SrAg2GeS4 (P3221), (01-11) surface | r²SCAN+rVV10 | surface energy σ: 0.58 J/m^2
Pt3B (P2221, #17), (010)-oriented surface | r2SCAN | surface energy σ: 1.57 J/m^2
La2NiGeO6 (P21/c) | r²SCAN+U | formation energy per atom: -2.83 eV/atom
Na6LiAl3Ge2O12 (P1, #1) | r2SCAN | net magnetic moment μ: 0.00 μ_B/atom
strontium lanthanum gallate (Cmcm, #63), (010)-oriented surface | r2SCAN | surface energy σ: 0.97 J/m^2
SnIr8Si13S11 (P1, #1) | r2SCAN | G-modulus: 90 GPa | Young modulus: 224 GPa
TiSb2 (Pnnm), (110) surface | r²SCAN+rVV10 | surface energy σ: 0.98 J/m^2
Li2CdSiSe4 (Pmn21, #31) | r²SCAN+rVV10 | mean atomic volume: 23.7 Å³ per atom
Pt3CuAg2 (P-3m1, #164) | r2SCAN | G-modulus: 62 GPa | Young modulus: 168 GPa
TaPd2 (Immm), (015) surface | r2SCAN | surface energy σ: 2.32 J/m^2
KRhSe2 (R-3m) | r²SCAN+rVV10 | G-modulus: 34 GPa | Young modulus: 86 GPa
NaGaSiO4 (P63, #173), Na self-interstitial (Na_i) | r2SCAN | binding energy E_b of one inserted Na atom: -1.07 eV | volume change on inserting one Na atom: 20.3 Å³ | single-Na insertion potential: -1.07 V | Δμ_tot of the cell upon incorporation of a single Na atom: 0.00 μ_B | initial Na insertion voltage: -1.07 V
CsHf2TaS6 (P63/mcm, #193) | r2SCAN | mass per unit volume: 4.97 g cm⁻³ | energy above the convex hull of competing phases: 55 meV atom⁻¹ | cohesive energy per atom: 5.55 eV/atom | DOS(E_F): 0.37 per eV per atom
ThTeSe (Pnma, #62) | HSE06 | calculated band gap E_g: 0.53 eV
CsTlCuVTe4 (Cc, #9) | r²SCAN+rVV10 | mean atomic volume: 33.6 Å³ per atom
Mg2BeZn3P4 (P-3m1), (0001) surface | the study of adsorption in HSE06+D4 (starting from r²SCAN's structures) | adsorption energy E_ads of CO calculated using HSE06 with the D4 dispersion correction: -0.68 eV
HfRuIn (I4mm, #107) | r2SCAN | mean atomic volume: 19.7 Å³ per atom
Pd6Hg2B (Fm-3m) | r2SCAN | G-modulus: 38 GPa | Young modulus: 106 GPa
TlIn2GaO4(OH)4 (P21) | HSE06+D3 | mean atomic volume: 9.5 Å³ per atom
RbAl6Si2F27 (P-6m2, #187) | r2SCAN | mean atomic volume: 15.4 Å³ per atom
Mo15S19 (P63/m, #176) | r2SCAN | formation energy per atom: -0.75 eV/atom
ScFeSi2 (Pbam, #55) | r2SCAN | compression modulus: 124 GPa
gallium orthovanadate (P3121, #152) | r²SCAN+U | mean atomic volume: 15.5 Å³ per atom
Ni3Ru2Al6 (I4/mmm, #139) | r2SCAN | mass per unit volume: 6.45 g cm⁻³ | energy above the convex hull of competing phases: 37 meV atom⁻¹ | cohesive energy per atom: 5.07 eV/atom | DOS(E_F): 0.25 per eV per atom